First-principles data

With transition-state theory on RPBE//r2SCAN+rVV10, we obtain for the ligand transfer F* + SiHCl(CH3)2 → Cl* + SiHF(CH3)2, which hands Cl to a top Ca atom (originally bonded to 7 F) on (111) CaF₂ (1.52 nm² supercell) (remark: r2SCAN+rVV10 missed its lab check on barriers; a barrierless path may exist; a lower path may exist) a log10 of the rate of crossing the barrier in s⁻¹ (from the gas at 1 Torr, per free site, 150 °C) of -14.1, a log10 of the rate of crossing the barrier in s⁻¹ (from the gas at 1 Torr, per free site, 250 °C) of -11.3 and a log10 of the rate of crossing the barrier in s⁻¹ (from the gas at 1 Torr, per free site, 350 °C) of -9.4.
Calculations on the gas-phase dissociative electron attachment e⁻ + TeMePh → TePh⁻ + CH3 with B2GP-PLYP-D3(BJ)//ωB97X-D3(BJ) (remark: not checked against measurements) yield a thermochemical threshold energy at 0 K of 0.06 eV.
Calculations on the gas-phase ligand-exchange reaction ZrH₃F + SiH₄ → ZrH₄ + SiH₃F with ωB97X-D3(BJ) yield a Zr-F distance (reacting bond in the first reactant) of 1.88 Å, a Zr-F Mayer bond order (reacting bond in the first reactant) of 0.99, a Hirshfeld charge on the Zr in the first reactant of 0.79 e, a Si-H distance (reacting bond in the second reactant) of 1.48 Å, a Si-H Mayer bond order (reacting bond in the second reactant) of 0.96 and a Hirshfeld charge on the Si in the second reactant of 0.29 e.
With DFT (r2SCAN), we obtain for a Ga atom (bonded to 6 O; 3.33 Å from the defect) at an O vacancy holding two H (charge 0; as two H on metals; the missing O was bonded to 3 Ga; nearest metals Ga at 1.7 Å, Ga at 1.9 Å, Ga at 2.0 Å, Ga at 3.2 Å and Zn at 3.2 Å) in amorphous gallium zinc oxide with an atomic Ga:Zn ratio of 5:1 (remark: not checked against measurements; a learned potential made the glass; includes a lasting rearrangement of the glass; with the core hole its sign may differ) an initial-state Ga 1s binding-energy shift (relative to its element's mean in the defect-free film) of -0.33 eV and an initial-state Ga 1s binding-energy shift (relative to the same atom without the defect) of 0.01 eV.